DFT results

ZrSiO4 [I41/amd], Be on Zr's site
functional: DD-RSH-CAM
shortest Be–O separation, defect charge -1: 1.54 angstrom
Be off-site displacement, q = -1: 1.25 angstrom
shortest Be–O separation, defect charge -2: 1.56 angstrom
Be off-site displacement, q = -2: 1.20 angstrom